| Compound | System | Theory | Remark | Saddle-point energy relative to the isolated reactants [eV] | E<sub>a</sub> from the adsorbed state [eV] |
|---|---|---|---|---|---|
| amorphous HfO2 with 6.7 OH per nm² | reaction O-[C3H7Cl2Si]* + HfCl4 → O-HfCl3* + [C3H7Cl2Si]Cl* at a full inhibitor layer of trichloro(propyl)silane (bound by Si(nPr)Cl3 + H* → SiC3H7Cl2* + HCl; 2.5 per nm²), less one molecule per cell,, 1.19 nm² cell | optB88-vdW//r²SCAN+rVV10 | not checked against measurements; an unconfirmed saddle; one patch of a glass that a learned potential made | -0.49 | 1.31 |